Simulation summary

amorphous In-Ga-Zn oxide (In:Ga:Zn = 4:2:3), In atom (neighbours O at 2.04, 2.05, 2.07 and 2.08 Å; nearest metal Ga at 3.27 Å; 4.55 Å from the defect) at an O vacancy (charge +1; the missing O was bonded to 1 In, 1 Ga and 2 Zn; nearest metals Ga at 1.7 Å, Zn at 2.1 Å, Zn at 2.2 Å, In at 2.4 Å and Zn at 3.5 Å) | DFT-r2SCAN (remark: a learned potential made the glass; this form is never the stable one in HSE06) | s contribution to the local spin moment in the PAW sphere: 0.003 electrons | p component of the local spin magnetization in the PAW sphere: 0.002 electrons | l = 2 spin population in the atom's PAW augmentation sphere: 0.000 electrons
C in Fd-3m, Hg on C's site, net spin 3 μB at charge +1 and 2 μB at charge 0 | HISS (remark: the spin is unsure; such values missed their lab check) | PL band width W(0 K) for electron capture by the +1 state: 0.18 eV | emission linewidth at 0 K for hole capture by the 0 charge state: 0.18 eV
the (11-23) twin boundary in WC-type WC | LAK + Landauer transport (remark: the same calculation in r2SCAN missed its lab check on pure metals' clean boundaries) | areal resistance: 13.5 fΩ m² | mean electron reflectivity: 73.6 % | area-normalized Landauer conductance: 0.05456 ×10¹⁵ S/m²
H at an interstitial site in low-density amorphous InGaZnO4, ρ = 5.24 g cm⁻³, site-averaged value | DD-PBE0 (remark: a learned potential made the glass; not checked against measurements; some of its traps are shallow in r2SCAN, and may ionise in a larger cell) | relative energy of OH beside two trapped electrons with respect to the hydride (q = -1): -0.57 eV
SiClI2⁺ + F + 2e⁻ channel in electron ionization of gaseous SiFClI2 | PBE0-D3(BJ)//ωB97X-D3(BJ) (remark: not checked against measurements) | thermochemical threshold at 0 K: 13.49 eV
amorphous HfO2 film on amorphous SiO2, O atom (bonded to 2 Si at 1.63 Å with an angle of 130°; 5.9 Å into the amorphous SiO2 from the interface) in a stack | HSE06 ΔSCF (remark: atoms' shifts narrowly missed their lab check; one small model of the interface; includes this model's interface dipole) | E_B − ⟨E_B⟩ for O 1s (average taken inside the amorphous HfO2): 1.87 eV
polar orthorhombic (Pca21) ZrO2 with Y on 12.5% of the cation sites and compensating vacancies on 3.12% of the O sites, with the dopants filling adjacent cation planes in turn, normal to the polar phase's b axis, stress-free, Zr28Y4O62 cell, single domain, axis 1 the long one and 3 along the polarization as counted from fluorite | r2SCAN+rVV10 (remark: not checked against measurements; the polar phase is strongly distorted; functionals disagree widely) | piezoelectric strain coefficient d33: -0.1 pm/V | film piezoelectric modulus d33,f under substrate clamping, along c: -0.85 pm/V
amorphous 3:1:2 indium-gallium-zinc oxide, Zn atom (bonded to 4 O; 3.83 Å from the defect) at an O vacancy holding two H (charge 0; as two H on metals; the missing O was bonded to 1 In, 1 Ga and 2 Zn; nearest metals Zn at 1.9 Å, Ga at 1.9 Å, Zn at 2.2 Å, In at 2.8 Å and Ga at 3.4 Å) | LAK on r2SCAN geometries (remark: such values missed their lab check; a learned potential made the glass) | ⁶⁷Zn NQCC (C_Q): 26.3 MHz